Simulation summary

According to r2SCAN, Ag2Au3Ga intermetallic [C2/c] has a crystal density of 13.98 g/cm³, a formation energy with respect to competing phases of 22 meV atom⁻¹, a cohesive energy (E_coh) of 3.24 eV/atom and a density of states at the Fermi energy of 0.28 per eV per atom.

At the r²SCAN+rVV10 level, LiBa2Bi intermetallic [Fm-3m] shows a crystal density of 5.29 g/cm³, a formation energy with respect to competing phases of 120 meV atom⁻¹, a cohesive energy (E_coh) of 2.81 eV/atom and a density of states at the Fermi energy of 0.32 per eV per atom.

At the r²SCAN+rVV10 level, Ba2PdF6 [Cmce] shows a crystal density of 5.09 g/cm³, a formation energy with respect to competing phases of -2 meV atom⁻¹ and a cohesive energy (E_coh) of 4.86 eV/atom.

At the r²SCAN+rVV10 level, HgCdSn2P4 (mercury cadmium tin phosphide) [I-4] shows a crystal density of 5.56 g/cm³, a formation energy with respect to competing phases of 22 meV atom⁻¹ and a cohesive energy (E_coh) of 2.98 eV/atom.

According to r2SCAN, Si2B3O7N [R32] has a crystal density of 2.41 g/cm³ and a cohesive energy (E_coh) of 6.56 eV/atom.

At the r²SCAN+U level, MoO(SO4) [P-1] shows a crystal density of 3.93 g/cm³ and a formation energy with respect to competing phases of -78 meV atom⁻¹.

At the PBEsol level, Bi2PdO4 (bismuth palladium oxide) [P4/ncc] shows a crystal density of 9.03 g/cm³ and a formation energy with respect to competing phases of 3 meV atom⁻¹. When it is measured, the density is 8.7 g/cm³ (CuBi2O4 type).

At the r²SCAN+rVV10 level, Ga4GeS4 [I-4] shows a crystal density of 4.06 g/cm³, a formation energy with respect to competing phases of 29 meV atom⁻¹ and a cohesive energy (E_coh) of 3.83 eV/atom.

At the r²SCAN+rVV10 level, BiCoSe [P213] shows a crystal density of 10.13 g/cm³, a formation energy with respect to competing phases of 83 meV atom⁻¹ and a cohesive energy (E_coh) of 3.57 eV/atom.

At the r2SCAN level, MgTi2N3 (magnesium titanium nitride) [P-3m1] shows a crystal density of 4.65 g/cm³, a formation energy with respect to competing phases of 1 meV atom⁻¹, a cohesive energy (E_coh) of 5.94 eV/atom and a density of states at the Fermi energy of 0.24 per eV per atom.

At the r²SCAN+rVV10 level, scandium oxybromide [Pmmn] shows a crystal density of 3.87 g/cm³, a formation energy with respect to competing phases of -35 meV atom⁻¹ and a cohesive energy (E_coh) of 5.93 eV/atom.

According to r2SCAN, Nb2H3 (niobium hydride) [Fdd2] has a crystal density of 7.14 g/cm³, a formation energy with respect to competing phases of 92 meV atom⁻¹, a cohesive energy (E_coh) of 4.15 eV/atom and a density of states at the Fermi energy of 0.37 per eV per atom.